{"formula": "AlZn2NaSe4", "sg": "Aem2", "xc": "N12", "ΔE relative to the I-42m configuration [meV/atom]": 20.42}
{"formula": "Ag2CuLiCl4", "sg": "Amm2", "xc": "GFN1-xTB (tight binding)", "ΔE relative to the I-42m configuration [meV/atom]": -1.738}